- tetragonal LaN [P4/nmm, no. 129]: vdW-DF3-opt2 formation energy -1.49 eV/atom; vs observed: LaN (NaCl type, Fm-3m): formation enthalpy = -72 kcal/mol
- RhZnAl2 [P4/mmm], (110) surface: DFT-r2SCAN E_vac − EF 4.58 eV
- Ti3Ir2O10 [Cmmm], (100) surface, slab: large: BEEF-vdW, on RPBE's structures adsorption energy ΔE_ads of OOH calculated with the BEEF-vdW functional 3.61 eV
- B2AsP [Pca21]: the study of doping limits (r²SCAN, against HSE06's band edges) n-type Fermi-level limit below EC -0.08 eV, lowest Fermi level attainable by p-type doping, referenced to the VBM -1.03 eV
- (101̄1) hexagonal NbWC₂ surface [P6₃/mmc, no. 194]: DFT-r2SCAN surface energy 2.42 J/m2
- trigonal BaZr₅P₆ [P3̄m1, no. 164]: DFT-r2SCAN net spin moment 0.00 Bohr magnetons per atom
- rhombohedral Ni₄Ga₂Ge₅ [R3m, no. 160]: DFT-r2SCAN formation energy -0.20 eV/atom
- tetragonal Co₂₁AuAl₁₇Te₂ [I4mm, no. 107]: DFT-r2SCAN (remark: the magnetic order is undecided) net spin moment 0.21 Bohr magnetons per atom
- trigonal Hf₅CO₈ [P3̄m1, no. 164]: DFT-r2SCAN net spin moment 0.00 Bohr magnetons per atom
- orthorhombic MoAlGe [F222, no. 22]: DFT-r2SCAN atomic volume 15.0 Å³/atom
- (101̄4) rhombohedral BiMg₂TaO₆ surface [R3, no. 146]: DFT-r2SCAN surface energy 1.10 J/m2
- trigonal BeCO₃ [P3₁21, no. 152]: DFT-HSE06 calculated smallest direct band-gap energy Eg,dir 8.18 eV
- cubic Mg₇GeSe₂S₆ [Fm3̄m, no. 225]: r²SCAN+rVV10 formation energy -1.42 eV/atom
- monoclinic CaLaAgHgO₄ [P2/c, no. 13]: DFT-r2SCAN modulus of rigidity (G) 20 GPa, elastic modulus 57 GPa
- Zr2Nb2C3As [R-3m]: DFT-r2SCAN density 7.27 g/cm³, E_hull (compound itself excluded from the hull) 42 meV atom⁻¹, cohesive energy Ec 7.12 eV/atom, DOS(EF) 0.27 per eV per atom
- orthorhombic MgAlTaWN₄ [Pmn2₁, no. 31]: DFT-r2SCAN density 10.29 g/cm³, E_hull (compound itself excluded from the hull) 61 meV atom⁻¹, cohesive energy Ec 6.27 eV/atom
- Sc2Si2S7 [P21/c]: DFT-r2SCAN density 2.67 g/cm³, E_hull (compound itself excluded from the hull) 128 meV atom⁻¹, cohesive energy Ec 4.75 eV/atom
- trigonal Na₂(BH₄)Cl [P3̄m1, no. 164]: G0W0@r²SCAN calculated G0W0 band gap 8.68 eV
- cubic Mn₃AlN [Pm3̄m, no. 221]: r²SCAN+rVV10 bulk modulus B 137 GPa
- (101̄4) rhombohedral ScWN₃ surface [R3c, no. 161]: DFT-r2SCAN surface energy 1.54 J/m2
- tetragonal Cu₂BeSnS₄ [I4̄2m, no. 121]: DFT-r2SCAN net spin moment 0.00 Bohr magnetons per atom
- orthorhombic CdOsO₄ [Cmmm, no. 65]: DFT-r2SCAN formation energy -1.14 eV/atom
- Sc10MgZr5Ru10Ag9 [I4], (001) surface, slab: large: BEEF-vdW, on RPBE's structures ΔE_ads of H* (DFT, BEEF-vdW) -0.08 eV, adsorption energy ΔE_ads of CO calculated with the BEEF-vdW functional -0.34 eV, BEEF-vdW adsorption energy of H relative to that of CO 0.27 eV
- rhombohedral CuMnSe₂ [R3m, no. 160]: DFT-r2SCAN atomic volume 19.9 Å³/atom